Computed values

Crystal  Symmetry  Method  Remark  Result
Ag2SnSeS2  Cmc21  HSE06+SOC  -  intrinsic S at 600 K -635 μV K⁻¹; intrinsic S at 900 K -419 μV K⁻¹
AgCuS  Cmcm  r2SCAN+SOC  The undoped crystal's own electrons and holes change the coefficient by 10 μV/K or more up to 10¹⁹ per cm³ at 600 K and up to 10²⁰ at 900 K, and the second set's often at heavier doping and lower temperature too. Those values, of which some even have their sign reversed, hang on the gap, and on giving electrons and holes the same relaxation time. r2SCAN usually makes a gap too narrow. HSE06 gives these bands a gap of 1.03 eV  intrinsic c-axis thermopower at room temperature -634 μV K⁻¹; intrinsic c-axis thermopower at 600 K -446 μV K⁻¹; intrinsic c-axis thermopower at 900 K -379 μV K⁻¹
ScNbIr2Sb2  Pmn21  r2SCAN+SOC  The undoped crystal's own electrons and holes change the coefficient by 10 μV/K or more up to 10¹⁸ per cm³ at 600 K and up to 10¹⁹ at 900 K, and the second set's often at heavier doping and lower temperature too. Those values, of which some even have their sign reversed, hang on the gap, and on giving electrons and holes the same relaxation time. HSE06 gives these bands a gap of 0.94 eV  a-axis Seebeck coefficient α_a (undoped, T = 300 K) 381 μV K⁻¹; a-axis Seebeck coefficient α_a (undoped, T = 600 K) 188 μV K⁻¹; a-axis Seebeck coefficient α_a (undoped, T = 900 K) 111 μV K⁻¹; Seebeck coefficient along b at zero doping and T = 300 K -962 μV K⁻¹; Seebeck coefficient along b at zero doping and T = 600 K -588 μV K⁻¹; Seebeck coefficient along b at zero doping and T = 900 K -409 μV K⁻¹
Ag4SnP10  R3m  r2SCAN+SOC  The undoped crystal's own electrons and holes change the coefficient by 10 μV/K or more up to 10²⁰ per cm³ at 300 K, up to 10²⁰ at 600 K and up to 10²⁰ at 900 K, and the second set's often at heavier doping and lower temperature too. Those values, of which some even have their sign reversed, hang on the overlap, and on giving electrons and holes the same relaxation time. r2SCAN can close a real gap. HSE06 gives these bands no gap  intrinsic S at room temperature 4 μV K⁻¹; intrinsic S at 600 K -1 μV K⁻¹; intrinsic S at 900 K -11 μV K⁻¹
CuAu-ordered CuAlSe2  P-4m2  r2SCAN+SOC  -  a-axis Seebeck coefficient α_a (undoped, T = 900 K) -442 μV K⁻¹; intrinsic c-axis thermopower at 900 K -647 μV K⁻¹
BiAsTe3  P21/m  r2SCAN+SOC  The undoped crystal's own electrons and holes change the coefficient by 10 μV/K or more up to 10¹⁸ per cm³ at 300 K, up to 10²⁰ at 600 K and up to 10²⁰ at 900 K, and the second set's often at heavier doping and lower temperature too. Those values, of which some even have their sign reversed, hang on the gap, and on giving electrons and holes the same relaxation time. r2SCAN usually makes a gap too narrow. HSE06 gives these bands a gap of 0.40 eV  intrinsic S at room temperature -77 μV K⁻¹; intrinsic S at 600 K -74 μV K⁻¹; intrinsic S at 900 K -65 μV K⁻¹
SrSnTa2O7  I-4m2  r2SCAN+SOC  The undoped crystal's own electrons and holes change the coefficient by 10 μV/K or more up to 10¹⁸ per cm³ at 600 K and up to 10¹⁹ at 900 K, and the second set's often at heavier doping and lower temperature too. Those values, of which some even have their sign reversed, hang on the gap, and on giving electrons and holes the same relaxation time. r2SCAN usually makes a gap too narrow. HSE06 gives these bands a gap of 1.33 eV  intrinsic S at 600 K -305 μV K⁻¹; intrinsic S at 900 K -228 μV K⁻¹
ZnIn2Te4  P-42m  HSE06+SOC  -  intrinsic S at 600 K -522 μV K⁻¹; intrinsic S at 900 K -390 μV K⁻¹
Cd3Te2S  P3m1  r2SCAN+SOC  The undoped crystal's own electrons and holes change the coefficient by 10 μV/K or more up to 10¹⁸ per cm³ at 600 K and up to 10¹⁹ at 900 K, and the second set's often at heavier doping and lower temperature too. Those values, of which some even have their sign reversed, hang on the gap, and on giving electrons and holes the same relaxation time. r2SCAN usually makes a gap too narrow. HSE06 gives these bands a gap of 0.70 eV  intrinsic S at room temperature -240 μV K⁻¹; intrinsic S at 600 K -156 μV K⁻¹; intrinsic S at 900 K -128 μV K⁻¹
BaSrMgP2  Cmc21  r2SCAN+SOC  -  intrinsic S at 900 K -340 μV K⁻¹
LaY2N3  C2/m  r2SCAN+SOC  The undoped crystal's own electrons and holes change the coefficient by 10 μV/K or more up to 10¹⁸ per cm³ at 600 K and up to 10¹⁹ at 900 K, and the second set's often at heavier doping and lower temperature too. Those values, of which some even have their sign reversed, hang on the gap, and on giving electrons and holes the same relaxation time. r2SCAN usually makes a gap too narrow. HSE06 gives these bands a gap of 1.04 eV  Seebeck coefficient S of the undoped material in its most conductive direction at room temperature -571 μV K⁻¹; Seebeck coefficient S of the undoped material in its most conductive direction at 600 K -271 μV K⁻¹; Seebeck coefficient S of the undoped material in its most conductive direction at 900 K -196 μV K⁻¹; Seebeck coefficient α without doping (second most conductive axis, T = 300 K) -568 μV K⁻¹; Seebeck coefficient α without doping (second most conductive axis, T = 600 K) -156 μV K⁻¹; Seebeck coefficient α without doping (second most conductive axis, T = 900 K) -130 μV K⁻¹
BaCuScSe3  Cmcm  HSE06+SOC  -  a-axis Seebeck coefficient α_a (undoped, T = 900 K) -198 μV K⁻¹; Seebeck coefficient along b at zero doping and T = 900 K -225 μV K⁻¹; intrinsic c-axis thermopower at 900 K 279 μV K⁻¹
AgInTe2  Pna21  HSE06+SOC  -  a-axis Seebeck coefficient α_a (undoped, T = 600 K) -459 μV K⁻¹; a-axis Seebeck coefficient α_a (undoped, T = 900 K) -310 μV K⁻¹; Seebeck coefficient along b at zero doping and T = 600 K -522 μV K⁻¹; Seebeck coefficient along b at zero doping and T = 900 K -345 μV K⁻¹; intrinsic c-axis thermopower at 600 K -570 μV K⁻¹; intrinsic c-axis thermopower at 900 K -369 μV K⁻¹
CuAlGeTe4  I-4  r2SCAN+SOC  The undoped crystal's own electrons and holes change the coefficient by 10 μV/K or more up to 10¹⁸ per cm³ at 300 K, up to 10¹⁹ at 600 K and up to 10²⁰ at 900 K, and the second set's often at heavier doping and lower temperature too. Those values hang on the gap, and on giving electrons and holes the same relaxation time. r2SCAN usually makes a gap too narrow. HSE06 gives these bands a gap of 0.56 eV  intrinsic S at room temperature 28 μV K⁻¹; intrinsic S at 600 K 10 μV K⁻¹; intrinsic S at 900 K 20 μV K⁻¹
Au2TeS  Cm  HSE06+SOC  -  Seebeck coefficient S of the undoped material in its most conductive direction at room temperature -9 μV K⁻¹; Seebeck coefficient S of the undoped material in its most conductive direction at 600 K -20 μV K⁻¹; Seebeck coefficient S of the undoped material in its most conductive direction at 900 K -25 μV K⁻¹; Seebeck coefficient α without doping (second most conductive axis, T = 300 K) -51 μV K⁻¹; Seebeck coefficient α without doping (second most conductive axis, T = 600 K) -57 μV K⁻¹; Seebeck coefficient α without doping (second most conductive axis, T = 900 K) -56 μV K⁻¹
Pt2CuIn  P4/mmm  r2SCAN+SOC  The undoped crystal's own electrons and holes change the coefficient by 10 μV/K or more up to 10²¹ per cm³ at 300 K, up to 10²¹ at 600 K and up to 10²¹ at 900 K, and the second set's often at heavier doping and lower temperature too. Those values hang on the overlap, and on giving electrons and holes the same relaxation time  a-axis Seebeck coefficient α_a (undoped, T = 300 K) 2 μV K⁻¹; a-axis Seebeck coefficient α_a (undoped, T = 600 K) 5 μV K⁻¹; a-axis Seebeck coefficient α_a (undoped, T = 900 K) 7 μV K⁻¹; intrinsic c-axis thermopower at room temperature -1 μV K⁻¹; intrinsic c-axis thermopower at 600 K -3 μV K⁻¹; intrinsic c-axis thermopower at 900 K -5 μV K⁻¹
SbAsTe3  C2/m  HSE06+SOC  -  intrinsic S at room temperature 109 μV K⁻¹; intrinsic S at 600 K -43 μV K⁻¹; intrinsic S at 900 K -83 μV K⁻¹
anti-Ruddlesden–Popper Ba4As2O  I4/mmm  HSE06+SOC  -  a-axis Seebeck coefficient α_a (undoped, T = 600 K) -240 μV K⁻¹; a-axis Seebeck coefficient α_a (undoped, T = 900 K) -267 μV K⁻¹; intrinsic c-axis thermopower at 600 K -582 μV K⁻¹; intrinsic c-axis thermopower at 900 K -440 μV K⁻¹
IrPTe  P213  HSE06+SOC  -  intrinsic S at 900 K 304 μV K⁻¹
ZnIn3AsTe4  P1  r2SCAN+SOC  The undoped crystal's own electrons and holes change the coefficient by 10 μV/K or more up to 10¹⁸ per cm³ at 900 K, and the second set's often at heavier doping and lower temperature too. Those values hang on the gap, and on giving electrons and holes the same relaxation time. r2SCAN usually makes a gap too narrow. HSE06 gives these bands a gap of 1.20 eV  Seebeck coefficient S of the undoped material in its most conductive direction at 600 K -489 μV K⁻¹; Seebeck coefficient S of the undoped material in its most conductive direction at 900 K -350 μV K⁻¹; Seebeck coefficient α without doping (second most conductive axis, T = 600 K) -516 μV K⁻¹; Seebeck coefficient α without doping (second most conductive axis, T = 900 K) -300 μV K⁻¹; zero-doping Seebeck coefficient at 600 K in the third most conductive principal direction -458 μV K⁻¹; zero-doping Seebeck coefficient at 900 K in the third most conductive principal direction -267 μV K⁻¹
La4Se7S  P1  r2SCAN+SOC  The undoped crystal's own electrons and holes change the coefficient by 10 μV/K or more up to 10¹⁹ per cm³ at 600 K and up to 10¹⁹ at 900 K, and the second set's often at heavier doping and lower temperature too. Those values hang on the gap, and on giving electrons and holes the same relaxation time. r2SCAN usually makes a gap too narrow  zero-doping Seebeck coefficient at room temperature in the third most conductive principal direction -622 μV K⁻¹; zero-doping Seebeck coefficient at 600 K in the third most conductive principal direction -391 μV K⁻¹; zero-doping Seebeck coefficient at 900 K in the third most conductive principal direction -308 μV K⁻¹
SeS  P1  r2SCAN+SOC  -  Seebeck coefficient S of the undoped material in its most conductive direction at 900 K 132 μV K⁻¹; Seebeck coefficient α without doping (second most conductive axis, T = 900 K) 291 μV K⁻¹; zero-doping Seebeck coefficient at 900 K in the third most conductive principal direction 341 μV K⁻¹
SrAuScTe3  P21/m  HSE06+SOC  -  Seebeck coefficient S of the undoped material in its most conductive direction at room temperature 552 μV K⁻¹; Seebeck coefficient S of the undoped material in its most conductive direction at 600 K 268 μV K⁻¹; Seebeck coefficient S of the undoped material in its most conductive direction at 900 K 166 μV K⁻¹; Seebeck coefficient α without doping (second most conductive axis, T = 300 K) -506 μV K⁻¹; Seebeck coefficient α without doping (second most conductive axis, T = 600 K) -333 μV K⁻¹; Seebeck coefficient α without doping (second most conductive axis, T = 900 K) -263 μV K⁻¹
Ag3TaTe2Se2  Cmm2  r2SCAN+SOC  -  intrinsic S at 900 K 438 μV K⁻¹
Pd(SO4)2  C2/m  r2SCAN+SOC  The undoped crystal's own electrons and holes change the coefficient by 10 μV/K or more up to 10¹⁸ per cm³ at 900 K, and the second set's often at heavier doping and lower temperature too. Those values hang on the gap, and on giving electrons and holes the same relaxation time. r2SCAN usually makes a gap too narrow. HSE06 gives these bands a gap of 2.83 eV; The holes are so heavy that they may hop rather than move in bands, which the calculation assumes  Seebeck coefficient S of the undoped material in its most conductive direction at 900 K 211 μV K⁻¹; Seebeck coefficient α without doping (second most conductive axis, T = 900 K) -786 μV K⁻¹; zero-doping Seebeck coefficient at 900 K in the third most conductive principal direction -722 μV K⁻¹
Cu2HgSnSe3S  Cm  r2SCAN+SOC  The undoped crystal's own electrons and holes change the coefficient by 10 μV/K or more up to 10¹⁹ per cm³ at 300 K, up to 10²⁰ at 600 K and up to 10²⁰ at 900 K, and the second set's often at heavier doping and lower temperature too. Those values, of which some even have their sign reversed, hang on the gap, and on giving electrons and holes the same relaxation time. r2SCAN can close a real gap. HSE06 gives these bands a gap of 0.40 eV  intrinsic S at room temperature -57 μV K⁻¹; intrinsic S at 600 K -53 μV K⁻¹; intrinsic S at 900 K -64 μV K⁻¹
Ta3S2  Aem2  r2SCAN+SOC  The undoped crystal's own electrons and holes change the coefficient by 10 μV/K or more up to 10²⁰ per cm³ at 300 K, up to 10²⁰ at 600 K and up to 10²¹ at 900 K, and the second set's often at heavier doping and lower temperature too. Those values hang on the overlap, and on giving electrons and holes the same relaxation time. r2SCAN can close a real gap. HSE06 gives these bands no gap  intrinsic c-axis thermopower at room temperature 35 μV K⁻¹; intrinsic c-axis thermopower at 600 K 33 μV K⁻¹; intrinsic c-axis thermopower at 900 K 37 μV K⁻¹
HgGa4As4Se  R3m  r2SCAN+SOC  The undoped crystal's own electrons and holes change the coefficient by 10 μV/K or more up to 10¹⁸ per cm³ at 600 K and up to 10¹⁹ at 900 K, and the second set's often at heavier doping and lower temperature too. Those values, of which some even have their sign reversed, hang on the gap, and on giving electrons and holes the same relaxation time. r2SCAN usually makes a gap too narrow. HSE06 gives these bands a gap of 0.90 eV  a-axis Seebeck coefficient α_a (undoped, T = 300 K) -552 μV K⁻¹; a-axis Seebeck coefficient α_a (undoped, T = 600 K) -318 μV K⁻¹; a-axis Seebeck coefficient α_a (undoped, T = 900 K) -221 μV K⁻¹; intrinsic c-axis thermopower at room temperature -800 μV K⁻¹; intrinsic c-axis thermopower at 600 K -430 μV K⁻¹; intrinsic c-axis thermopower at 900 K -309 μV K⁻¹
Cd2Sn2AsP3  C2  HSE06+SOC  -  intrinsic S at 600 K -574 μV K⁻¹; intrinsic S at 900 K -363 μV K⁻¹
In2GeS4  Pnma  HSE06+SOC  -  a-axis Seebeck coefficient α_a (undoped, T = 900 K) -770 μV K⁻¹; Seebeck coefficient along b at zero doping and T = 900 K -213 μV K⁻¹; intrinsic c-axis thermopower at 900 K -632 μV K⁻¹
Sc3RhC4  C2/m  r2SCAN+SOC  The undoped crystal's own electrons and holes change the coefficient by 10 μV/K or more up to 10²¹ per cm³ at 300 K, up to 10²¹ at 600 K and up to 10²¹ at 900 K, and the second set's often at heavier doping and lower temperature too. Those values hang on the overlap, and on giving electrons and holes the same relaxation time. r2SCAN can close a real gap  intrinsic S at room temperature 17 μV K⁻¹; intrinsic S at 600 K 19 μV K⁻¹; intrinsic S at 900 K 20 μV K⁻¹
ErWC2  Pnma  r2SCAN+SOC  The undoped crystal's own electrons and holes change the coefficient by 10 μV/K or more up to 10²¹ per cm³ at 300 K, up to 10²¹ at 600 K and up to 10²¹ at 900 K, and the second set's often at heavier doping and lower temperature too. Those values, of which some even have their sign reversed, hang on the overlap, and on giving electrons and holes the same relaxation time. r2SCAN can close a real gap  intrinsic S at room temperature -2 μV K⁻¹; intrinsic S at 600 K -3 μV K⁻¹; intrinsic S at 900 K -5 μV K⁻¹